First-principles data

- Sc-doped, O-deficient Pca2_1 ZrO2 with Sc on 6.25% of cation sites and O vacancies on 1.56% (charge-compensating) plus 3.12% (uncompensated) of the O sites, stress-free, one quasi-random Zr30Sc2O61 cell: DFT (r2SCAN) (remark: not checked against measurements) orientationally averaged static dielectric constant, clamped cell 26.3, mean electronic dielectric constant 5.42, ε_11^S (static, a = long axis) 21.9, ε_22(0), electronic plus ionic, at fixed strain 27.1, clamped static relative permittivity along the polar axis c 29.9
- anatase-phase TiO2 in which 1 Ga and 1 P replace Ti atoms in a cell of 8 formula units, lowest arrangement found, stress-free, space group P1, the ideal anatase cell's axes a ≤ b, single domain at 0 K and fixed strain: r2SCAN+rVV10 with PBEsol's Born charges and ε∞ (remark: this method missed its lab check) average total (electronic + ionic) dielectric constant 29.2, static dielectric constant ε_0 in the a direction 36.9, static relative permittivity along the b axis 35.0, static ε_r along c 15.8
- Lu+Ta co-substituted Hf0.5Zr0.5O2 with the tetragonal P42/nmc structure (cation-site fractions: 3.12% Lu, 3.12% Ta), stress-free, one quasi-random Hf15Zr15LuTaO64 cell: r2SCAN+rVV10 (remark: this method missed its lab check; functionals disagree widely) orientationally averaged static dielectric constant, clamped cell 84.3, lowest principal static dielectric constant at constant strain 18.1, middle principal static relative permittivity at fixed strain 106.6, largest principal static ε_r at constant strain 128.3
- monoclinic P21/c Hf0.5Zr0.5O2 with 3.12% cation-site Sr doping and 1.56% of O sites vacant for charge compensation, clamped to the polar phase's (001) plane at -2% biaxial strain, in its own lowest orientation, one quasi-random Zr16Hf15SrO63 cell: DFT-PBEsol (remark: not checked against measurements) orientationally averaged static dielectric constant, clamped cell 18.6, clamped out-of-plane static dielectric constant with the long axis normal to the film and the 2-fold axis in-plane 16.0, mean electronic dielectric constant 5.12, lowest principal static dielectric constant at constant strain 15.7, middle principal static relative permittivity at fixed strain 19.7, largest principal static ε_r at constant strain 20.5
- a (110) superlattice of rock-salt MgO and CaO, 3 and 1 cation planes in turn, stress-free, space group Pmmm, pseudocubic axes a ≤ b, single domain at 0 K and fixed strain: r2SCAN+rVV10 with PBEsol's Born charges and ε∞ (remark: not checked against measurements; r2SCAN+rVV10 misses the rise in permittivity seen in real (Be,Mg)O films) average total (electronic + ionic) dielectric constant 15.9, static k value (out of plane) 12.7, static dielectric constant ε_0 in the a direction 14.9, static relative permittivity along the b axis 14.9, static ε_r along c 18.0
- polar orthorhombic (Pca21) ZrO2, (001) film at 0% biaxial strain: DFT (LDA) (remark: not checked against measurements) orientationally averaged static dielectric constant, clamped cell 24.5, static dielectric constant normal to the film at fixed strain 25.5, mean electronic dielectric constant 5.50, ε_11^S (static, a = long axis) 21.3, ε_22(0), electronic plus ionic, at fixed strain 26.8, clamped static relative permittivity along the polar axis c 25.5
- tetragonal (P42/nmc) ZrO2 doped with 25 at.% Ce (cation basis), stress-free, one quasi-random Zr24Ce8O64 cell: DFT (LDA) (remark: the same calculation in r2SCAN+rVV10 missed its lab check) orientationally averaged static dielectric constant, clamped cell 37.3, lowest principal static dielectric constant at constant strain 26.1, middle principal static relative permittivity at fixed strain 41.2, largest principal static ε_r at constant strain 44.7
- polar orthorhombic (Pca21) Hf0.5Zr0.5O2 with Mn on 6.25% of the cation sites and compensating vacancies on 3.12% of the O sites, stress-free, one quasi-random Hf15Zr15Mn2O62 cell: DFT (r2SCAN) orientationally averaged static dielectric constant, clamped cell 23.3, ε_11^S (static, a = long axis) 20.2, ε_22(0), electronic plus ionic, at fixed strain 24.2, clamped static relative permittivity along the polar axis c 25.4
- tetragonal (P42/nmc) HfO2 with Al on 6.25% of the cation sites and F on 3.12% of the anion sites, stress-free, one quasi-random Hf30Al2O62F2 cell: DFT-PBEsol (remark: the same calculation in r2SCAN+rVV10 missed its lab check; the cell is held, and may deform if free; functionals disagree widely) orientationally averaged static dielectric constant, clamped cell 75.6, lowest principal static dielectric constant at constant strain 19.6, middle principal static relative permittivity at fixed strain 80.4, largest principal static ε_r at constant strain 126.8
- monoclinic (P21/c) ZrO2 with La on 12.5% of the cation sites and compensating vacancies on 3.12% of the O sites, with the dopants filling adjacent cation planes in turn, normal to the polar phase's a axis, stress-free, Zr28La4O62 cell: hybrid DFT (HSE06) orientationally averaged static dielectric constant, clamped cell 21.1, lowest principal static dielectric constant at constant strain 17.7, middle principal static relative permittivity at fixed strain 22.0, largest principal static ε_r at constant strain 23.8
- P21/c ZrO2 with 6.25% of the cations replaced by Si and 6.25% by Sn, stress-free, one quasi-random Zr28Si2Sn2O64 cell: DFT-PBEsol (remark: a more distorted form of the stress-free monoclinic phase is lower) orientationally averaged static dielectric constant, clamped cell 19.7, lowest principal static dielectric constant at constant strain 16.6, middle principal static relative permittivity at fixed strain 19.8, largest principal static ε_r at constant strain 22.6
- perovskite CaTiO3 with 1 Mg substituting for Ti and 1 O vacancy per 8 formula units, lowest arrangement found, stress-free, space group P1, pseudocubic axes a ≤ b ≤ c, single domain at 0 K and fixed strain: DFT (LDA) (remark: the same calculation in r2SCAN+rVV10 missed its lab check; the cell is polar, so this may be a frozen ferroelectric's response; r2SCAN+rVV10 overestimates undoped CaTiO3's permittivity) average total (electronic + ionic) dielectric constant 102, static dielectric constant ε_0 in the a direction 77.0, static relative permittivity along the b axis 110, static ε_r along c 120
- BaSnO3 perovskite, (001) film at -2% biaxial strain, space group I4/mcm, pseudocubic axes a ≤ b, single domain at 0 K and fixed strain: DFT (LDA) (remark: not checked against measurements) average total (electronic + ionic) dielectric constant 17.7, total (electronic + ionic) out-of-plane dielectric constant 20.8, static dielectric constant ε_0 in the a direction 16.2, static relative permittivity along the b axis 16.2, static ε_r along c 20.8
- P42/nmc-phase Hf0.5Zr0.5O2 with 6.25% Gd and 6.25% Sc cation substitution, compensated by vacancies on 3.12% of the O sites, stress-free, one quasi-random Hf14Zr14Gd2Sc2O62 cell: hybrid DFT (HSE06) (remark: the same calculation in r2SCAN+rVV10 missed its lab check; the tetragonal cell is distorted, and is tetragonal only on average) orientationally averaged static dielectric constant, clamped cell 34.8, lowest principal static dielectric constant at constant strain 21.7, middle principal static relative permittivity at fixed strain 33.2, largest principal static ε_r at constant strain 49.5
- perovskite NaTaO3, (001) film at +3% biaxial strain, space group Cc, pseudocubic axes a ≤ b, single domain at 0 K and fixed strain: r2SCAN+rVV10 with PBEsol's Born charges and ε∞ (remark: this method missed its lab check; the cell is polar, so this may be a frozen ferroelectric's response; the soft mode is very sensitive to the pseudopotentials) average total (electronic + ionic) dielectric constant 61.3, total (electronic + ionic) out-of-plane dielectric constant 48.3, static dielectric constant ε_0 in the a direction 65.3, static relative permittivity along the b axis 70.3, static ε_r along c 48.3
- P21/c HfO2 with 9.38% of the cations replaced by La and 9.38% by P, stress-free, one quasi-random Hf26La3P3O64 cell: r2SCAN+rVV10 orientationally averaged static dielectric constant, clamped cell 19.1, lowest principal static dielectric constant at constant strain 16.4, middle principal static relative permittivity at fixed strain 19.2, largest principal static ε_r at constant strain 21.7